Computed values

Compound & System & Functional & Remark & Stable charge with the Fermi level at the VBM of amorphous HfO2 [e] & Stable charge with the Fermi level at the CBM of amorphous HfO2 [e] \\
\hline
an O vacancy with added NH near the interface of amorphous HfO2 on amorphous SiO2 & 0.3 Å into the amorphous HfO2 from interface 1 & DFT-HSE06 & one site in one model; shallow levels aren't counted; includes a wider rearrangement of the stack & 2 & -2 \\